DFT results

CaCoO5As (space group P-1)
functional: r²SCAN
D_calc: 4.46 g/cm3
decomposition energy (negative if stable): 30 meV atom⁻¹
cohesive energy: 4.93 eV/atom

MnO (space group Pmn2_1)
functional: r²SCAN+U
D_calc: 4.35 g/cm3
decomposition energy (negative if stable): 24 meV atom⁻¹
observed: MnO (Fm-3m): density 5.45 g/cm³ (298 K)

TaBr4 (space group C2/m)
functional: r²SCAN+rVV10
D_calc: 5.81 g/cm3
decomposition energy (negative if stable): 3 meV atom⁻¹
cohesive energy: 3.89 eV/atom
observed: TaBr4 (orthorhombic): density 5.9 g/cm³ (X-ray density)

Al3SbSe4 (space group P2_1/m)
functional: r²SCAN+rVV10
D_calc: 4.03 g/cm3
decomposition energy (negative if stable): 38 meV atom⁻¹
cohesive energy: 3.92 eV/atom

half-Heusler AlLiGe
functional: GGA-PBE
D_calc: 3.20 g/cm3
decomposition energy (negative if stable): 133 meV atom⁻¹
cohesive energy: 3.09 eV/atom

Cr10Sr3O16 (space group Cmm2)
functional: r²SCAN+U
D_calc: 4.85 g/cm3
decomposition energy (negative if stable): 37 meV atom⁻¹
D(EF): 0.02 per eV per atom

TcTaO4Cl4 (space group Cmm2), spin-restricted
functional: vdW-DF3-opt2
D_calc: 3.90 g/cm3

CrAgLiO4 (space group I-4)
functional: GGA-PBE
D_calc: 3.67 g/cm3
decomposition energy (negative if stable): 11 meV atom⁻¹
cohesive energy: 4.53 eV/atom